Simulation summary

| Compound | System | Functional | Shortest bond from adsorbate N to surface Ru [Å] | N-H bond length within the adsorbate [Å] |
|---|---|---|---|---|
| NH3 on Ru(0001) with 5.9 preadsorbed N atoms per nm² | 1.02 nm² cell | rev-vdW-DF2 | 2.19 | 1.03 |